First-principles data

Ga₂NiCa₂ in C2/m, monoclinic; r²SCAN (remark: metallic, and in good metals electrons carry most of the heat); B/G ratio: 2.66; v_l: 4.27 km s⁻¹; v_t: 2.14 km s⁻¹; mean sound velocity v_m: 2.40 km s⁻¹; Debye temperature (Θ_D): 256 K; minimum lattice thermal conductivity κ_min: 0.61 W/mK
CuVSb in I4/mmm, tetragonal; r²SCAN; N(E_F): 0.50 per eV per atom
Al₄La₁₀Ge₁₁ in C2/m, monoclinic; r²SCAN; formation energy from the elements: -0.79 eV/atom
Mo₂DySbO₉ in C2/c, monoclinic; HSE06 (remark: 4f levels left out); calculated VBM–CBM gap: 4.22 eV
BaCuCO₃F₂ in P6₃/m, hexagonal; r²SCAN; total magnetic moment per atom: 0.12 μB/atom
CuHoAs₂ in P4/nmm, tetragonal; r²SCAN; 5d-projected electron count per Ho site in the occupied bands: 2.2; 3d-projected electron count per Cu site in the occupied bands: 9.7; DOS-weighted average of E − E_F over occupied Cu 3d states: -3.04 eV; 4s-projected electron count per As site in the occupied bands: 1.6; DOS-weighted average of E − E_F over occupied As 4s states: -11.12 eV; 4p-projected electron count per As site in the occupied bands: 3.7
LaKTeSe in R3m, rhombohedral; r2SCAN+SOC; r²SCAN bandgap including SOC: 1.86 eV
TiMgLa₂O₆ in P2₁/c, monoclinic; r2SCAN+SOC; valence-band spin splitting Δ_v: 0.00 meV; valence-band spin-splitting coefficient α: 0.00 eV Å; conduction-band spin splitting: 0.00 meV; k-linear conduction-band spin-splitting coefficient: 0.00 eV Å
C9H19NO7 in P1; r2SCAN+rVV10; average Bader volume of C: 7.1 Å³; average Bader volume of H: 4.9 Å³; average Bader volume of O: 16.3 Å³; average Bader volume of N: 7.3 Å³
Y5RuPt2 in Pbam; r²SCAN; formation energy from the elements: -0.82 eV/atom
SnZn₈Mg₃ in P3m1, trigonal; r²SCAN; G: 23.2 GPa; Young modulus: 62.9 GPa; Poisson's ratio σ: 0.36; volumetric mass density: 5.93 g/cc; bulk modulus: 72.4 GPa; universal anisotropy factor A_U: 0.22
HfMn₂CaO₆ in R3, rhombohedral; HSE06; calculated VBM–CBM gap: 1.54 eV
MoNb₅Sb₂ in P4̄m2, tetragonal; r²SCAN; Sb quadrupolar coupling magnitude: 31.8 MHz; maximum antimony nuclear quadrupole resonance (NQR) frequency: 9.01 MHz
Bi6CoO8(SO4)2 in C2; r2SCAN+U; G: 27.2 GPa; Young modulus: 69.5 GPa; Poisson's ratio σ: 0.28; volumetric mass density: 7.48 g/cc; bulk modulus: 50.3 GPa; universal anisotropy factor A_U: 0.50
TcLiCsI₆ in P312, trigonal; r2SCAN+rVV10; Tc–I nearest-neighbor distance: 2.74 Å; Li–I nearest-neighbor distance: 2.91 Å; Cs–I nearest-neighbor distance: 3.78 Å
CoMgSr₃O₆ in C2/c, monoclinic; r2SCAN+U; compression modulus: 124 GPa
VZrGe in P4/nmm, tetragonal; r²SCAN; G: 82.1 GPa; Young modulus: 206 GPa; Poisson's ratio σ: 0.25; volumetric mass density: 7.00 g/cc; bulk modulus: 137 GPa; universal anisotropy factor A_U: 2.2
Rb₂GeF₆ in P3̄m1, trigonal; r²SCAN; m_e* (∥ ab): 0.61 m₀; m_e*[001]: 0.65 m₀
PtPd₂LaSi in P4mm, tetragonal; r²SCAN; absorption cross section per particle volume (C_abs/V) for a small sphere immersed in water, 400 to 700 nm: 18 μm²/μm³; absorption cross section per particle volume (C_abs/V) for a small sphere immersed in water, 700 to 1350 nm: 5.6 μm²/μm³
C₂₀H₂₄Cl₄N₂O₄Pd in P1̄, triclinic; HSE06; calculated minimum direct energy gap: 2.94 eV; calculated E_gap with SO coupling: 2.91 eV
half-Heusler SnPtTi in F4̄3m, cubic; r²SCAN; formation energy from the elements: -0.94 eV/atom
BiPbO₂F in P3m1, trigonal; HSE06; calculated minimum direct energy gap: 3.53 eV; calculated E_gap with SO coupling: 2.96 eV; calculated lowest direct energy gap with spin–orbit effects: 3.35 eV
HP3-SiS₂; r²SCAN; G: 21.9 GPa; Young modulus: 52.8 GPa; Poisson's ratio σ: 0.21; volumetric mass density: 2.28 g/cc; bulk modulus: 28.4 GPa; universal anisotropy factor A_U: 2.3 [experiment: SiS2 (orthorhombic, Ibam): density = 2.02 g/cm³]
LaBaSb₂S₆ in P2₁/c, monoclinic; r2SCAN+rVV10; shortest S–S bond length: 2.12 Å; Sb–S nearest-neighbor distance: 2.46 Å; La–S nearest-neighbor distance: 2.93 Å; Ba–S nearest-neighbor distance: 3.15 Å